When the (1 0 0) face of orthorhombic Ca2 Cd1 Sb2 in Pnma (film thickness 10.7 Å) is calculated with GGA-PBEsol, the electron affinity is 2.52 eV.
We ran HSE on the (11-20) face of rhombohedral Cd4 S4 Te1 Zn1 in R3m (film thickness 6.2 Å) and found that its electron affinity is 3.66 eV.
We ran r²SCAN on the (0 1 0) face of wolframite-type ScNbO4 in P2/c (film thickness 11.3 Å) and found that its electron affinity is 3.25 eV.
When the (1 1 0) face of orthorhombic O4 Ti1 V1 in Pmc21 (film thickness 10.4 Å) is calculated with BEEF-vdW, the electron affinity is 5.42 eV.
We ran GGA-PBEsol on the (0 1 0) face of orthorhombic Ge3 Si1 in Pmc21 (H-terminated 6.9 Å slab) and found that its electron affinity is 3.54 eV.
When a 2D sheet of trigonal Mg1 Mn2 O8 in P-3m1 (2-layer stack) is calculated with LDA+U, the electron affinity is 6.71 eV.
We ran r2SCAN+D4 on the (1 0 0) face of tetragonal Cu1 Ga1 O3 S1 Sr2 in P4/nmm (film thickness 5.8 Å) and found that its electron affinity is 3.00 eV.
When a 2D sheet of monoclinic Pt1 S3 Se1 Sn1 in Cm (3-layer stack) is calculated with r²SCAN (remark: doubtful), the electron affinity is 5.05 eV.
When a (010) film of SrSn2Se3 (about 11 Å thick (on the ordered crystal's own axes)) is calculated with GGA-PBEsol, the electron affinity is 3.68 eV.
We ran r2SCAN+D3(BJ)+SOC on the (0 1 0) face of monoclinic Cl1 H2 Lu1 O2 in P21/m (film thickness 3.5 Å) and found that its electron affinity is 1.58 eV.
We ran GGA-PBEsol on the (1 0 0) face of tetragonal O6 Ta2 Zn1 in P42/mnm (film thickness 9.5 Å) and found that its electron affinity is 4.54 eV.
When the (1 1 0) face of orthorhombic Cu2 S3 Si1 in Cmc21 (film thickness 10.9 Å) is calculated with r²SCAN, the electron affinity is 4.05 eV.